First-principles data

Si$_{30}$B$_8$O$_{72}$ glass (a borosilicate with cation ratio B:Si = 4:15), reaction Si-O + H2O → Si-OH + H-O of one molecule with one Si-O bond, single 1.62 Å bond picked for low TS energy, attacked Si 4-fold coordinated by O, leaving O 2-fold coordinated by Si, bond angle at that O 149°
functional: r²SCAN on r²SCAN+rVV10 geometries
remark: barely checked against measurements; the glass is a bond-switching model; probably about 0.2 eV too low, to judge by coupled cluster on molecules
E$_{TS}$ (vs. free gas + empty glass): 0.81 eV
activation energy relative to the molecule's lowest-energy state next to the bond: 0.82 eV

Ru (No. 194), Cu impurity on the (0001) surface, unreconstructed, B-type step (close-packed, triangular microfacet) on the vicinal (01$\bar{1}$9) surface, mean terrace width 10.5 Å, alternating A and B steps, one Cu per 8.1 Å of step edge, relative to Cu substituting for a surface-layer Ru atom at the terrace centre
functional: RPBE on rescaled PBEsol geometries
remark: not checked against measurements
relative energy of the solute on a step-edge Ru lattice site: -0.17 eV
E$_{site}$ (solute replacing top-layer Ru at the step foot): 0.63 eV
relative energy of the step-bound adatom configuration (additional Ru atom taken at the bulk energy per atom): -0.05 eV
site energy as a terrace adatom (extra Ru atom referenced to the bulk): 0.43 eV